Computed values

According to PET-MAD-S 1.6 (machine-learned potential), RuRh2Ga3 in P4/mmm has an elastic constant C44 of 79.55 GPa, a Poisson's ratio (Hill average) of 0.306, a longitudinal speed of sound in a polycrystal of 5.274 km/s, a transverse speed of sound in a polycrystal of 2.790 km/s and an elastic Debye temperature of 390.1 K.
At the DFT (PBEsol) level, Pb at the Sn position (Pb_Sn) (next to 3 Au and 1 Sb) in Au2Sn2Sb in Cmc21 (1 in every 12 substituted) shows a density of states within about 0.4 eV of the Fermi level of 0.389 states/eV per atom.
According to AM05, a (110)-oriented TiMnRhCo surface in F-43m (6.3 Å slab) has a density of states within about 0.2 eV of the Fermi level of 0.818 states/eV per atom, a spin polarisation near the Fermi level of 4.63 % and a largest spin moment on one atom of 3.799 μB.
According to DFT (r2SCAN), a (010)-oriented BaLaCuS3 surface in P21/m (8.1 Å slab) has an ionization energy of 4.3 eV.